{"formula": "crystalline Ni3Al/a-Al2O3 gate stack", "xc": "r2SCAN with HSE06 band edges", "remark": "a learned potential made the glass; doubtful", "p-type barrier height [eV]": 3.729}
{"formula": "crystalline Ti3YN4 on amorphous HfO2 with 4.5 O/nm² between them", "xc": "r2SCAN with HSE06 band edges", "remark": "a learned potential made the glass; doubtful", "p-type barrier height [eV]": 3.368}
{"formula": "crystalline NbTa on amorphous HfO2 with 7 O/nm² between them", "xc": "r2SCAN with HSE06 band edges", "remark": "a learned potential made the glass; doubtful", "p-type barrier height [eV]": 3.754}
{"formula": "crystalline MoZrC2/a-HfO2 gate stack, with 7 interfacial O atoms per nm²", "xc": "r2SCAN with HSE06 band edges", "remark": "a learned potential made the glass; doubtful", "p-type barrier height [eV]": 3.658}
{"formula": "crystalline Re3Mo/a-HfO2 gate stack, with 7 interfacial O atoms per nm²", "xc": "r2SCAN with HSE06 band edges", "remark": "a learned potential made the glass; doubtful", "p-type barrier height [eV]": 3.219}
{"formula": "Cd3Nb/a-Al2O3 gate stack", "xc": "r2SCAN with HSE06 band edges", "remark": "a learned potential made the glass; doubtful", "p-type barrier height [eV]": 4.467}
{"formula": "amorphous Y0.6B0.4O0.91N0.39 on GaN", "xc": "r2SCAN with hybrid band edges", "remark": "a learned potential made the glass", "hole barrier height [eV]": -0.006}
{"formula": "1L-PbI2/Ti (10-11)", "xc": "r2SCAN+rVV10 with HSE06 band edges", "remark": "the sheet didn't stay whole; this method failed a lab check: a barrier's change between two contacts, against spectra", "p-type barrier height [eV]": 1.021}
{"formula": "crystalline W3Nb/a-HfO2 gate stack", "xc": "r2SCAN with HSE06 band edges", "remark": "a learned potential made the glass; doubtful", "p-type barrier height [eV]": 3.909}
{"formula": "SnZr on amorphous ZrO2", "xc": "r2SCAN with HSE06 band edges", "remark": "a learned potential made the glass; doubtful", "p-type barrier height [eV]": 4.076}
{"formula": "largely disordered CaIr/a-Al2O3 gate stack, with 2 interfacial O atoms per nm²", "xc": "r2SCAN with HSE06 band edges", "remark": "a learned potential made the glass; doubtful", "p-type barrier height [eV]": 5.153}
{"formula": "interface between a-Hf0.6Si0.4O2 and 4H-SiC", "xc": "r2SCAN with hybrid band edges", "remark": "a learned potential made the glass", "hole barrier height [eV]": 2.457}
{"formula": "largely disordered Y3Ru/a-ZrO2 gate stack, with 2 interfacial O atoms per nm²", "xc": "r2SCAN with HSE06 band edges", "remark": "a learned potential made the glass; doubtful", "p-type barrier height [eV]": 4.376}
{"formula": "Sb3Sc on amorphous HfO2", "xc": "r2SCAN with HSE06 band edges", "remark": "a learned potential made the glass; doubtful", "p-type barrier height [eV]": 4.145}
{"formula": "amorphous Nb1O1.82N0.45 on GaN", "xc": "r2SCAN with hybrid band edges", "remark": "a learned potential made the glass", "hole barrier height [eV]": 0.265}
{"formula": "interface between a-Ti0.5Y0.5O1.27N0.32 and 4H-SiC", "xc": "r2SCAN with hybrid band edges", "remark": "a learned potential made the glass", "hole barrier height [eV]": 1.49}
{"formula": "interface between a-P0.6Mg0.4O1.63N0.18 and 4H-SiC", "xc": "r2SCAN with hybrid band edges", "remark": "a learned potential made the glass", "hole barrier height [eV]": 2.058}
{"formula": "crystalline AlMo/a-HfSiO4 gate stack, with 7 interfacial O atoms per nm²", "xc": "r2SCAN with HSE06 band edges", "remark": "a learned potential made the glass; doubtful", "p-type barrier height [eV]": 4.436}
{"formula": "P6/mmm YSi2(10-10) on Pnma PbCl2(100)", "xc": "r2SCAN+rVV10 with HSE06 band edges", "remark": "this method failed a lab check: a barrier's change between two metals on one substrate", "p-type barrier height [eV]": 3.47}
{"formula": "crystalline W3NbC4/a-ZrO2 gate stack, with 4.5 interfacial O atoms per nm²", "xc": "r2SCAN with HSE06 band edges", "remark": "a learned potential made the glass; doubtful", "p-type barrier height [eV]": 3.805}
{"formula": "crystalline V3TaN4/a-ZrO2 gate stack, with 2 interfacial O atoms per nm²", "xc": "r2SCAN with HSE06 band edges", "remark": "a learned potential made the glass; doubtful", "p-type barrier height [eV]": 3.811}
{"formula": "RuW/a-ZrO2 gate stack", "xc": "r2SCAN with HSE06 band edges", "remark": "a learned potential made the glass; doubtful", "p-type barrier height [eV]": 3.722}
{"formula": "interface between a-P0.7Ga0.3O1.89N0.21 and 4H-SiC", "xc": "r2SCAN with hybrid band edges", "remark": "a learned potential made the glass", "hole barrier height [eV]": 1.432}
{"formula": "Sn3Mo/a-ZrO2 gate stack", "xc": "r2SCAN with HSE06 band edges", "remark": "a learned potential made the glass; doubtful", "p-type barrier height [eV]": 3.606}
{"formula": "interface between a-Y0.8B0.2O1.5 and GaN", "xc": "r2SCAN with hybrid band edges", "remark": "a learned potential made the glass", "hole barrier height [eV]": 1.236}
{"formula": "crystalline Mo on amorphous Al2O3 with 4.5 O/nm² between them", "xc": "r2SCAN with HSE06 band edges", "remark": "a learned potential made the glass; doubtful", "p-type barrier height [eV]": 3.792}
{"formula": "interface between a-Er0.5Si0.5O1.07N0.46 and GaN", "xc": "r2SCAN with hybrid band edges", "remark": "a learned potential made the glass; 4f levels left out", "hole barrier height [eV]": 0.22}
{"formula": "crystalline IrTc/a-ZrO2 gate stack, with 7 interfacial O atoms per nm²", "xc": "r2SCAN with HSE06 band edges", "remark": "a learned potential made the glass; doubtful", "p-type barrier height [eV]": 2.641}
{"formula": "amorphous Al0.5Si0.5O1.07N0.46 on GaN", "xc": "r2SCAN with hybrid band edges", "remark": "a learned potential made the glass", "hole barrier height [eV]": 0.423}
{"formula": "largely disordered Pb3Mg on amorphous Al2O3 with 2 O/nm² between them", "xc": "r2SCAN with HSE06 band edges", "remark": "a learned potential made the glass; doubtful", "p-type barrier height [eV]": 4.274}
{"formula": "P-3m1 ZrTe2(0001) on R-3m Bi2Se3(0001)", "xc": "r2SCAN+rVV10 with HSE06 band edges", "remark": "this method failed a lab check: a barrier's change between two metals on one substrate", "p-type barrier height [eV]": 0.63}
{"formula": "crystalline NbTiN2 on amorphous ZrO2 with 4.5 O/nm² between them", "xc": "r2SCAN with HSE06 band edges", "remark": "a learned potential made the glass; doubtful", "p-type barrier height [eV]": 3.357}